Calculated properties

1. otherwise chlorine-saturated 2×1 silicon (001) surface, band of the bend of SiH bonded to two Cl and Si (the lower in wavenumber of 2 such; one mode per cell) at the reacting site after the step SiHCl3(g) → SiHCl2* + Cl* (at the two atoms of one dimer (bare Si and bare Si)), simulation cell of 2.4 nm²: rev-vdW-DF2 (remark: not checked against measurements; the product may have lower forms) IR intensity per cell with the field normal to the surface 47 km/mol
2. α-cristobalite SiO2(101) with 4.9 single silanols per nm², band of the symmetric C-H stretch of CH3 bonded to C (mixed with the antisymmetric C-H stretch of CH2 bonded to C and N; 3 modes per cell) at the reacting site after the step O-H* + Hf(NEtMe)4 → O-Hf(NEtMe)3* + HNEtMe, 1.6 nm² cell: rev-vdW-DF2 (remark: not checked against measurements; the product may have lower forms) IR intensity per cell with the field normal to the surface 3.2 km/mol
3. clean Ir(111), band of the rock of CH3 bonded to Si (mixed with the antisymmetric Si-C stretch of CH3 bonded to Si; the 2nd highest in wavenumber of 3 such; 2 modes per cell) at the reacting site after the step SiMe3* → SiMe2* + Me* (earlier: SiMe3(NMe2) dissociates at its bond to NMe2), simulation cell of 1.0 nm²: rev-vdW-DF2 (remark: not checked against measurements; the product may have lower forms) IR intensity per cell with the field normal to the surface 0.1 km/mol
4. a-InGaZnO4 with 6.9 surface OH sites per nm², band of the O-C stretch of CH2 bonded to C and O (mixed with the C-C stretch of CH3 bonded to C; 2 modes per cell) at the reacting site after the step O-H* + Si(OEt)4 → O-Si(OEt)3* + EtOH, simulation cell of 1.2 nm²: DFT (PBEsol) (remark: not checked against measurements; one small patch, and a learned potential made the glass; the product may have lower forms; rough, from few k-points) IR intensity per cell summed over both in-plane directions 300 km/mol
5. (0001)-oriented β-Si3N4 with 6.0 NH2 and 6.0 NH surface species per nm², band of the N-H stretch of hydrogen-bonded NH2 bonded to Si (the lower in wavenumber of 2 such; one mode per cell) at the reacting site after the step N-Hf(NH2)(NMe2)2* + NH3 → N-Hf(NH2)2(NMe2)* + HNMe2 (earlier: Hf(NMe2)4 binds at N-H and loses NMe2 as HNMe2, then NH3 replaces the grafted group's NMe2 with NH2, releasing HNMe2), simulation cell of 1.5 nm²: DFT (PBEsol) (remark: not checked against measurements; another conformer than in r2SCAN+rVV10; the product may have lower forms) IR intensity per cell with the field normal to the surface 120 km/mol
6. hexagonal-phase La2O3(0001), bare, band of the La-O stretch of O bonded to La and Mo (mixed with the Mo-O stretch of O bonded to three La and Mo; the higher in wavenumber of 2 such; one mode per cell) at the reacting site after the step MoO2Cl2 → MoO2Cl* + Cl*, simulation cell of 1.2 nm²: rev-vdW-DF2 (remark: not checked against measurements; the product may have lower forms) IR intensity per cell with the field normal to the surface 50 km/mol
7. clean Ru(0001), band of the rock of CH3 bonded to N (mixed with the antisymmetric N-C stretch of CH3 bonded to N; the 3rd highest in wavenumber of 3 such; 2 modes per cell) at the reacting site before the step NMe2* → MeN=CH2* + H* (earlier: NMe2 is adsorbed alone), simulation cell of 1.0 nm²: DFT (PBEsol) (remark: not checked against measurements) IR intensity per cell with the field normal to the surface 0.0 km/mol
8. hydroxylated α-Al2O3(0001) surface with 15.3 bridging OH groups per nm², band of the Mo-F stretch of F bonded to Mo (mixed with the Al-O stretch of OH bonded to two Al; the lower in wavenumber of 2 such; one mode per cell) at the reacting site before the step O-H* + O-MoF5* → (O)2MoF4* + HF (earlier: MoF6 binds at O-H and loses F as HF), simulation cell of 1.4 nm²: rev-vdW-DF2 (remark: not checked against measurements; less sure, as it couples to atoms that were held) IR intensity per cell with the field normal to the surface 15 km/mol